Simulation summary

We ran PET-MAD (a learned potential) on the S-doped Cu Σ13(320) GB (substitutional, open site + tight site) and found that its E_seg per defect is -0.464 eV and its excess free volume is 1.67 Å.